DFT results

Calculations on tBuOH adsorbed on Ru(0001), with a full layer of H in fcc hollows (coverage 0.99 per nm², intact) with r²SCAN+rVV10 yield a shortest non-bonded adsorbate O to surface Ru distance of 3.11 Å.